DFT results

| Compound | Space group | Case | Theory | N(E) within ~0.2 eV of EF [states/eV per atom] |
|---|---|---|---|---|
| orthorhombic ZnSc2 | Pnma | (1 0 0) surface, slab thickness = 12.3 Å | DFT-HSE06 | 0.364 |
| cubic CuPd2Mg | Fm-3m | (1 1 0) surface, slab thickness = 6.4 Å | DFT (LDA) | 0.304 |